Ca2MnVO6 (space group #2)
functional: r²SCAN+U
N_3d(EF) of Ca in states/(eV·Ca atom): 0.001
N_3d(EF) of Mn in states/(eV·Mn atom): 0.060
N_3d(EF) of V in states/(eV·V atom): 0.020
N_2p(EF) of O in states/(eV·O atom): 0.012

C16H14I2N2 (space group P21/c)
functional: r²SCAN+rVV10
mean Bader charge on carbon atoms: 0.09 e
mean Bader charge on hydrogen atoms: 0.05 e
mean Bader charge on nitrogen atoms: -1.25 e
mean Bader charge on iodine atoms: 0.14 e

Ca2Pd3Ga2 (space group #12)
functional: DFT-r2SCAN
46 component of the elastic stiffness tensor in Voigt notation: 6.5 GPa

RbTl5Br6 (space group #12)
functional: r²SCAN with spin–orbit coupling
Eg (r2SCAN+SOC): 2.60 eV

BaZrSi3O9 (space group P-6c2)
functional: DFT-r2SCAN
electron effective mass in the ab plane: 7.9 m_e
electron effective mass along c: 0.83 m_e

GaSnCl3 (space group #148)
functional: DFT-HSE06
calculated energy band gap: 3.8 eV

Mg2OsH6 (space group #225)
functional: DFT-r2SCAN
mean Bader charge on magnesium atoms: 1.70 e
mean Bader charge on osmium atoms: -0.49 e
mean Bader charge on hydrogen atoms: -0.49 e

C34H35N3O2 (space group #1)
functional: r²SCAN+rVV10
electron density-of-states effective mass: 10 m_e
effective density of states at the conduction band edge at 300 K: 8.1e+20 per cm³
energy separation to the next conduction band: 0.07 eV
effective hole mass: 9.6 m_e
mdh*: 8.9 m_e
effective density of states for holes at T = 300 K: 6.7e+20 per cm³

NbFe4Al3 (space group #123)
functional: DFT-r2SCAN
Drude plasma frequency: 3.66 eV
rms electron group velocity at EF: 3.23 ×10⁵ m/s
figure of merit ρ0λ: 12.8 ×10⁻¹⁶ Ω m²
plasma frequency along the direction where it is lowest: 1.77 eV
Drude plasma energy (maximum over directions): 4.30 eV
ρλ product along the best axis: 9.52 ×10⁻¹⁶ Ω m²

MnNiRh4Ga2 (space group #123)
functional: DFT-r2SCAN
remark: metallic, and in good metals electrons carry most of the heat
B/G: 2.09
longitudinal elastic wave velocity (vl): 5.78 km s⁻¹
transverse wave speed cT: 3.12 km s⁻¹
mean sound velocity vm: 3.49 km s⁻¹
ΘD: 438 K
minimum phonon thermal conductivity: 1.2 W m-1 K-1

Y6CoSe5 (space group C2/m)
functional: DFT-HSE06
largest absolute integrated magnetization in any Co atomic sphere: 1.45 μ_B
largest absolute integrated magnetization in any Y atomic sphere: 0.14 μ_B

YCuZnAl (space group F-43m)
functional: DFT-r2SCAN
n(Al 3p) per atom summed over filled states: 2.8
centre of gravity of the occupied Al 3p states with respect to the Fermi energy: -3.05 eV

Cr2Ru5Ir (space group Amm2)
functional: DFT-r2SCAN
Drude plasma frequency: 4.93 eV
rms electron group velocity at EF: 4.76 ×10⁵ m/s
figure of merit ρ0λ: 11.1 ×10⁻¹⁶ Ω m²
plasma frequency along the direction where it is lowest: 4.76 eV
Drude plasma energy (maximum over directions): 5.08 eV
ρλ product along the best axis: 10.1 ×10⁻¹⁶ Ω m²

InCr4S8 (space group F-43m)
functional: DFT-r2SCAN
interband ε2 at 0.5 eV: 10
interband ε2 at 0.75 eV: 5.3
interband ε2 at 1 eV: 2.2
interband ε2 at 1.25 eV: 3.1
interband ε2 at 1.5 eV: 3.0
interband ε2 at 2 eV: 4.1

Pd8Si2Sb (space group #12)
functional: DFT-r2SCAN
Pd–Si nearest-neighbor distance: 2.39 Å
Pd–Sb nearest-neighbor distance: 2.66 Å

LaMgZn2Ge2 (space group #164)
functional: DFT-r2SCAN
principal EFG component Vzz at the La site: -1.18 ×10²¹ V/m²
asymmetry parameter of the electric field gradient at La: 0.00
magnitude of CQ(La): 5.87 MHz
frequency of the uppermost La NQR line: 1.26 MHz
principal EFG component Vzz at the Mg site: -0.35 ×10²¹ V/m²
asymmetry parameter of the electric field gradient at Mg: 0.00

Zr2FeNiSb2 (space group #160)
functional: DFT-r2SCAN
n(Sb 5s) per atom summed over filled states: 1.5
occupied Sb 5s band center relative to the valence band maximum: -10.14 eV
n(Sb 5p) per atom summed over filled states: 3.7
occupied Sb 5p band center relative to the valence band maximum: -3.59 eV

NaCr2PaO8 (space group #119)
functional: DFT-r2SCAN
formation energy from the elements: -2.5 eV per atom

C14H10N4O3 (space group P-1)
functional: r²SCAN+rVV10
H–N nearest-neighbor distance: 1.03 Å
C–H nearest-neighbor distance: 1.08 Å
O–N nearest-neighbor distance: 1.23 Å
C–O nearest-neighbor distance: 1.24 Å
C–N nearest-neighbor distance: 1.31 Å
minimum N–N interatomic distance: 1.31 Å

TiCr3Al2C2 (space group P3m1)
functional: DFT-r2SCAN
slope of ln(magnetic moment) vs. ln(volume): 2.63
bulk modulus −V(∂P/∂V): 153 GPa

magnesium difluoride (MgF2) (space group #141)
functional: DFT-r2SCAN
n(F 2p) per atom summed over filled states: 5.9
occupied F 2p band center relative to the valence band maximum: -1.35 eV

Mn2Pd6Au (space group #69)
functional: DFT-r2SCAN
incompressibility: 160 GPa

SrAg3In3 (space group Pmmn)
functional: DFT-r2SCAN
ρλ along the worst axis: 28.0 ×10⁻¹⁶ Ω m²

CaPtAl2Si (space group #107)
functional: DFT-r2SCAN
mean Bader charge on calcium atoms: 1.42 e
mean Bader charge on platinum atoms: -3.15 e
mean Bader charge on aluminum atoms: 1.81 e
mean Bader charge on silicon atoms: -1.89 e